Simulation summary

Q: What does B3LYP-D4/C-PCM with no outer waters give for aqueous [Ge(C3H2O4)2(OH)2]²⁻ (octahedral, singlet, ligand bound by 4 carboxyl O; ligand, in any protonation state: malonate)?
A: The O-H bond distance (most positive H) is 0.968 Å, the E_ZPE is 360.5 kJ/mol and the number of atoms coordinated to Ge is 6.